Simulation summary

Formula; Symmetry; Functional; ΔHf [eV/atom]
Hf2Nb2Te; P4/nmm, no. 129; r²SCAN+rVV10; -0.28